BH2Cl_ads on rhodium (211) was studied in detailed balance with unit sticking on optB88-vdW//rev-vdW-DF2 (remark: the same calculation in rev-vdW-DF2 missed its lab check on binding energies), where its log₁₀ of the desorption rate coefficient in s⁻¹ at 200 °C equals -7.8, its log₁₀ of the desorption rate coefficient in s⁻¹ at 300 °C equals -3.5 and its log₁₀ of the desorption rate coefficient in s⁻¹ at 400 °C equals -0.5.
Within r2SCAN + T-matrix and Boltzmann transport, Sb replacing Al in AlN (N_defect = 1e20 cm^-3, charge state +2, free-carrier scattering omitted) (remark: this method missed its lab check on dopants that give free carriers; the defect's scattering is probably a little low) is found to have an average defect scattering rate of 2 THz phonons from the force-constant difference alone of 0.10 ns⁻¹, an average defect scattering rate of 3 THz phonons from the force-constant difference alone of 0.64 ns⁻¹, an average defect scattering rate of 4 THz phonons from the force-constant difference alone of 2.2 ns⁻¹, an average defect scattering rate of 6 THz phonons from the force-constant difference alone of 14 ns⁻¹, an average defect scattering rate of 8 THz phonons from the force-constant difference alone of 65 ns⁻¹ and an average defect scattering rate of 12 THz phonons from the force-constant difference alone of 37 ns⁻¹.
Within r2SCAN, F_O in amorphous In-Ga-Zn-O (In:Ga:Zn = 5:1:6) (O site originally coordinated by Ga (1.84 Å) and two In (2.06, 2.16 Å), EF at the CBM, referenced to ½F2 and ½O2) (remark: a learned potential made the glass; not checked against measurements; one site in one model; in a larger cell the conduction band may take its electrons; includes a lasting rearrangement of the glass) is found to have a defect formation energy E^f[X^q] for q = -1 of 0.76 eV.
tetragonal ZnNi (r2SCAN-optimized geometry) was studied in HSE06, where its mean Fermi velocity vF equals 11.3 ×10⁵ m/s.
Within r2SCAN, oxygen vacancy in TaN(001)/a-HfO2/TaN(001) stack with 4.8 extra O atoms per nm² (3.8 angstrom from the electrode's outer atomic plane at interface no. 2, inside non-crystalline HfO2, bonding partners 3 Hf, 8.0×10¹³ per square centimetre) (remark: one site in one model) is found to have a change in the electrode's Bader electron count caused by the defect of 0.95 and a closest Hf-Hf approach across the vacancy of 3.35 Å.
Cu interstitial in a-HfAl2O5 (in charge state +1, EF = (E_VBM + E_CBM)/2, averaged over the most favourable site per cell) was studied in r2SCAN (remark: not checked against measurements; a learned potential made the glass; the glass settled further in some cells), where its formation energy with μ_Cu = E(bulk Cu) equals 0.83 eV and its E_sol (ref. free Cu atom) equals -3.06 eV.
dissociative electron capture by gaseous TeOBr2 to give TeOBr + Br⁻ was studied in CCSD(T)//ωB97X-D3(BJ) (remark: not checked against measurements), where its 0 K thermochemical limit for the reaction equals -1.19 eV.
Heusler AlHfCu2 (space group Fm-3m, no. 225) was studied in HSE06 (remark: not checked against measurements), where its combined area of the spin-up and spin-down Fermi surfaces equals 25.7 Å⁻², its mean Fermi velocity vF equals 9.40 ×10⁵ m/s and its density of states at the Fermi level equals 0.247 states/(eV atom).
Within RPBE//rev-vdW-DF2, the reaction Ru(CH3C(O)CC(CH3)O)(acac)* → Ru(acac)* + CH3C(O)CC(CH3)O* on Al-terminated RuAl(100) (acac: acetylacetonate) (remark: this method puts whole depositions too far uphill) is found to have an energy of reaction with all species adsorbed separately of -0.03 eV.
Within scalar-relativistic ωB97M-V, an isolated neutral Cd–Ta atom pair (lowest-energy state found, with respect to the isolated atoms) (remark: not checked against measurements; lacks spin-orbit coupling, which matters here) is found to have a pair potential V(r) at r = 1.1 Å of 164.7 eV, a pair potential V(r) at r = 1.2 Å of 107.2 eV, a pair potential V(r) at r = 1.3 Å of 70.71 eV, a pair potential V(r) at r = 1.4 Å of 47.22 eV, a pair potential V(r) at r = 1.5 Å of 31.89 eV and a pair potential V(r) at r = 1.6 Å of 21.77 eV.
SiH2(NHtBu)2 adsorbed on Si(100)-(2×1), with one Cl on each dimer atom (adsorbed without dissociation, 0.42/nm²) was studied in r2SCAN+rVV10 (remark: not checked against measurements), where its ΔE_ads (negative means binding) equals -0.49 eV.
one Mn adatom on free-standing graphene with a V2(H)4 divacancy, i.e. one H bonded to each of the 4 rim atoms was studied in RPBE on r2SCAN+rVV10 geometries (remark: not checked against measurements; a trap on the path costs more to leave; assumes that the spin changes freely), where its trans-sheet penetration energy barrier measured from the as-landed position equals 0.29 eV.
a Si vacancy near the interface of coherently strained Si0.75Ge0.25 on a Si(001) substrate (7.5 Å into the Si from interface 1, at a site bonded to 4 Si) was studied in HSE06 (remark: one site in one model; this method missed its lab check), where its energy of the 0/-1 transition level relative to the valence-band edge of Si0.75Ge0.25 equals 0.48 eV, its CTL (0/-1) depth below the Si0.75Ge0.25 CBM equals 0.44 eV, its defect level (0/-1) above EV of silicon equals 0.74 eV, its separation of the Si conduction-band bottom from the 0/-1 charge-state transition level, E_CBM − ε equals 0.39 eV, its energy of the -1/-2 transition level relative to the valence-band edge of Si0.75Ge0.25 equals 0.62 eV and its CTL (-1/-2) depth below the Si0.75Ge0.25 CBM equals 0.30 eV.
[In(HO2)2(H2O)5]⁺ in aqueous solution (capped octahedral, singlet, ligand bound by 2 O, protonated at O ×2; ligand, in any protonation state: peroxide) was studied in ωB97M-V/SMD//B3LYP-D4 with no outer waters, where its energy of the highest occupied molecular orbital equals -9.646 eV, its LUMO energy (may be a diffuse state) equals 0.167 eV, its solvation free energy (continuum model) equals -384.3 kJ/mol and its dipole moment about the center of mass equals 9.82 D.
Mo(OH)F4* + H* → MoF4* + H2O* on Mo(110) was studied in harmonic transition-state theory on r2SCAN+rVV10//rev-vdW-DF2 (remark: the same calculation in rev-vdW-DF2 missed its lab check on barriers; a lower path, on which other bonds change too, may exist), where its log10 of the forward rate constant in s⁻¹ at 200 °C, per site at unit coverages equals -6.7, its log10 of the forward rate constant in s⁻¹ at 300 °C, per site at unit coverages equals -3.1 and its log10 of the forward rate constant in s⁻¹ at 400 °C, per site at unit coverages equals -0.6.
Within B2GP-PLYP-D3(BJ)//ωB97X-D3(BJ), the gas-phase dissociative ionization e⁻ + Me2CO → CH3C(O)CH2 + H⁺ + 2 e⁻ (parent molecule: acetone) (remark: this method's mean absolute error is over its lab check's limit) is found to have a 0 K thermochemical limit for the reaction of 17.62 eV.